DFT results

1. pristine Ru(0001) slab, band of the symmetric Ti-Cl stretch of Cl bonded to Ru and Ti (mixed with the Ti-Cl stretch of Cl bonded to two Ru and Ti; Ru-Ti stretch of Ti bonded to three Cl and Ru; one mode per cell) at the reacting site after the step TiCl4 → TiCl3* + Cl*, 1.0 nm² supercell: r²SCAN+rVV10 (remark: the product may have lower forms) average length of the stretching bonds 2.328 angstrom, longitudinal Cartesian force constant between the bonded atoms 7.2 eV/Å², relative contribution of the named vibration to the band 44 %
2. RhSi (Pnma), C trapped at a vacancy of Si, C adjacent to 5 Rh: r2SCAN nearest C–Rh separation 2.13 angstrom, off-centre distance of carbon from the closest ideal silicon site (vacated) 0.43 angstrom
3. InGaZnO4 (amorphous, quench rate = 270 K/ps), O atom (bonded to 1 In, 1 Ga and 2 Zn; to 1 In, 1 Ga and 1 Zn without the defect; 2.52 Å from the defect) at an O vacancy with one H 3.0 Å away (charge -1; as H on metal; the missing O was bonded to 1 In, 1 Ga and 1 Zn; the metals nearest to the vacant site are Zn at 1.6 Å, In at 2.0 Å, Ga at 2.5 Å, Zn at 3.1 Å and Zn at 3.5 Å): r2SCAN (remark: not checked against measurements; a learned potential made the glass; it may ionize in a larger cell; metals trap two of the electrons, and in HSE06 such forms are almost never as stable as charge +1; includes a lasting rearrangement of the glass; without the cell's charged background, about 0.2 eV higher per unit of positive charge; with the core hole its sign may differ) initial-state O 1s core-level binding energy shift relative to the O average in the defect-free film -0.22 eV, O 1s BE shift (initial state only, same atom, defective minus pristine) 0.32 eV
4. amorphous oxide of Ga and Zn in the atomic ratio 5:1, 17 O atoms (those within 4 Å of the defect) at an O vacancy (charge 0; the missing O was bonded to 3 Ga; nearest metals Ga at 1.5 Å, Ga at 1.7 Å, Ga at 2.4 Å, Ga at 3.1 Å and Ga at 3.4 Å): r2SCAN (remark: not checked against measurements; a learned potential made the glass) mean O 1s ΔBE (initial state, same atoms, defective minus defect-free) -0.04 eV
5. Al8SbAs7 (F-43m), Pd on Al's site, an ordered alloy, on the 16e site with 3 As + 1 Sb neighbours at a mean 2.49 Å, with the pure elements as reservoirs: rev-vdW-DF2 with HSE06 band edges (remark: a lower state may be missing; not checked against measurements) ΔHf (EF = E_VBM + Eg/2) 1.92 eV, equilibrium charge state for a mid-gap Fermi level 0.00 e
6. wurtzite AlN (P63mc), Hf on Al's site next to a vacancy of N, net spin 1 μB at charge +3 and 0 μB at charge +2: HSE06 (remark: the pair isn't bound at some charges; such values missed their lab check) Franck–Condon relaxation energy in charge state +3 after a vertical transition from charge state +2 0.99 eV, S (q = +3, from the q = +2 geometry) 29, effective harmonic phonon energy of the q = +3 potential energy curve in the +3/+2 configuration coordinate diagram 29 meV, Franck–Condon relaxation energy in charge state +2 after a vertical transition from charge state +3 1.07 eV, S (q = +2, from the q = +3 geometry) 28, effective harmonic phonon energy of the q = +2 potential energy curve in the +3/+2 configuration coordinate diagram 33 meV
7. 2H-WS2 (P63/mmc) doped on the S site to Te/(Te + S) = 6.25% (2.3×10²¹ cm⁻³), layered bulk, neutral dopants in a periodic supercell, undoped r2SCAN+rVV10 lattice parameters, without SOC: LAK on r²SCAN+rVV10 geometries (remark: not checked against measurements) scattering potential of the dopant for conduction electrons (product of cell volume and r.m.s. matrix element, wave vector change 1.14 Å⁻¹, 0.01 eV from the band edge) 15 eV Å³
8. 4H-SiC (P63mc), vanadium-on-silicon substitution complexed with a carbon vacancy, C at the h site, Si at the k site, total moment 1 μB for q = +2 and 2 μB for q = +1, metastable geometry for q = +1: HISS + one-dimensional multiphonon theory with HSE06 coupling (remark: from an extrapolated curve; such values missed their lab check badly, and real capture can be far faster) direct non-radiative multiphonon capture cross-section for holes at 300 K, defect initially in charge state +1 8.2e-18 cm²
9. HfSiO4 (I41/amd), gold hopping between interstitial positions, path: the lowest for long-range travel along one line, charge -1: r2SCAN (remark: a rival form or path lies close; not checked against measurements) activation energy for migration under hydrostatic strain, volume change -1.5% 0.400 eV, activation energy for migration under hydrostatic strain, volume change +1.5% 0.365 eV, migration energy at -2% biaxial strain in the (001) plane 0.462 eV, migration energy at +2% biaxial strain in the (001) plane 0.219 eV, minimum hopping barrier among orientations at ε = -1% under uniaxial stress σ ∥ [100] 0.411 eV, minimum hopping barrier among orientations at ε = +1% under uniaxial stress σ ∥ [100] 0.332 eV
10. amorphous In-Ga-Zn oxide (In:Ga:Zn = 5:1:6), O atom (bonded to 2 In and 2 Zn; 3.95 Å from the defect) at interstitial H (charge -1; as H on metal; nearest metals In at 1.8 Å, In at 1.9 Å, In at 2.8 Å, Ga at 3.1 Å and In at 3.5 Å): LAK on r²SCAN geometries (remark: such values missed their lab check; a learned potential made the glass; usually not the lowest form at this charge; includes a lasting rearrangement of the glass; the sign means little, as η is near 1) nuclear quadrupole coupling constant C_Q of ¹⁷O 2.40 MHz
11. In2O3 with an amorphous structure, O atom (bonded to 4 In; 3.35 Å from the defect) at an O vacancy (charge 0; the missing O was bonded to 4 In; nearest metals In at 1.7 Å, In at 2.0 Å, In at 2.3 Å, In at 2.7 Å and In at 3.4 Å): LAK on r²SCAN geometries (remark: such values missed their lab check; a learned potential made the glass) nuclear quadrupole coupling constant C_Q of ¹⁷O -0.85 MHz
12. fluorite CaF2, silver hopping between interstitial positions, path: the lowest for long-range travel, charge +1: HSE06 (remark: depends on the cell's size; an unconfirmed saddle; not checked against measurements) migration barrier Em 2.03 eV, ΔVm (> 0 if the migration barrier rises under compression) 12.7 Å³, dE_m/dε for in-plane biaxial strain, (001) plane (ε > 0 in tension, min. over orientations) -114 meV/%, dE_m/dε for in-plane biaxial strain, (001) plane (ε > 0 in tension, max. over orientations) -65 meV/%, minimum strain derivative of the migration barrier over orientations, uniaxial stress along [110] (tensile strain positive) -116 meV/%, highest change in migration barrier per unit tensile strain over all orientations, uniaxial stress along [110] 82 meV/%